{"formula": "Nb3Mo5", "sg": "P-4m2", "xc": "PBEsol", "phonon-limited resistivity at 300 K [μΩ cm]": 5}
{"formula": "TaTiCo6", "sg": "P4/mmm", "xc": "PBEsol", "phonon-limited resistivity at 300 K [μΩ cm]": 14}
{"formula": "SrN₂", "sg": "I4/mmm", "xc": "r2SCAN", "phonon-limited resistivity at 300 K [μΩ cm]": 13}
{"formula": "CuPtHf₄", "sg": "P4/mmm", "xc": "r2SCAN", "phonon-limited resistivity at 300 K [μΩ cm]": 39}
{"formula": "TiMo2Ir", "sg": "F-43m", "case": "on the lattice of TiMo2Al", "xc": "r2SCAN", "phonon-limited resistivity at 300 K [μΩ cm]": 53}
{"formula": "Pd₃Pt", "sg": "P6̄m2", "xc": "r2SCAN", "phonon-limited resistivity at 300 K [μΩ cm]": 19}
{"formula": "W₂TaGe₆", "sg": "C222", "xc": "PBEsol", "phonon-limited resistivity at 300 K [μΩ cm]": 61}
{"formula": "SnIrRuMg", "sg": "F4̄3m", "xc": "PBEsol", "phonon-limited resistivity at 300 K [μΩ cm]": 4}
{"formula": "TaHfMoRh", "sg": "P4mm", "case": "on the lattice of TaNbMoRh", "xc": "PBEsol", "phonon-limited resistivity at 300 K [μΩ cm]": 16}
{"formula": "MoZrSi", "sg": "Fmmm", "xc": "PBEsol", "phonon-limited resistivity at 300 K [μΩ cm]": 49}
{"formula": "RuMoTaTi", "sg": "P4mm", "xc": "r2SCAN", "phonon-limited resistivity at 300 K [μΩ cm]": 13}
{"formula": "NiRu₂Mo", "sg": "P6̄m2", "xc": "r2SCAN", "phonon-limited resistivity at 300 K [μΩ cm]": 29}
{"formula": "Au₂Ti₂C", "sg": "R3̄m", "xc": "PBEsol", "phonon-limited resistivity at 300 K [μΩ cm]": 37}
{"formula": "Al₂Sr", "sg": "P4/nmm", "xc": "PBEsol", "phonon-limited resistivity at 300 K [μΩ cm]": 48}
{"formula": "Si2CGe", "sg": "Pmm2", "case": "-2.25% uniaxial strain along [010]", "xc": "PBEsol", "remark": "doubtful", "phonon-limited resistivity at 300 K [μΩ cm]": 68}
{"formula": "Hf3ZrAl2", "sg": "P-3m1", "case": "on the lattice of Hf3NbAl2", "xc": "r2SCAN", "phonon-limited resistivity at 300 K [μΩ cm]": 45}
{"formula": "Y2SiSe", "sg": "R-3m", "case": "on the lattice of Sc2SiSe", "xc": "r2SCAN", "phonon-limited resistivity at 300 K [μΩ cm]": 23}
{"formula": "Lu3TeS2", "sg": "P-3m1", "xc": "PBEsol", "phonon-limited resistivity at 300 K [μΩ cm]": 47}
{"formula": "AgPt₇", "sg": "Fm3̄m", "xc": "r2SCAN", "phonon-limited resistivity at 300 K [μΩ cm]": 12}
{"formula": "Hf₄CN₃", "sg": "Amm2", "xc": "PBEsol", "phonon-limited resistivity at 300 K [μΩ cm]": 63}
{"formula": "Zr₄SeS", "sg": "P6̄m2", "xc": "r2SCAN", "phonon-limited resistivity at 300 K [μΩ cm]": 76}
{"formula": "LaCuAuAg", "sg": "R3m", "xc": "r2SCAN", "phonon-limited resistivity at 300 K [μΩ cm]": 31}
{"formula": "WVCN", "sg": "P3m1", "case": "-0.8% uniaxial strain along [11-20]", "xc": "PBEsol", "remark": "doubtful", "phonon-limited resistivity at 300 K [μΩ cm]": 21}
{"formula": "CrB-type GaSc", "xc": "r2SCAN", "phonon-limited resistivity at 300 K [μΩ cm]": 35}